Computed values

| compound | space group | system | functional | remark | result |
|---|---|---|---|---|---|
| TaNbC₂(110) surface | P4/mmm | 4.4 Å slab | PBEsol | doubtful | electronic density of states near the Fermi level (within about 0.2 eV) 0.392 states/eV per atom |
| NbWMoSi₆(100) surface | Fmm2 | 6.8 Å slab | r2SCAN | - | electron work function 4.08 eV |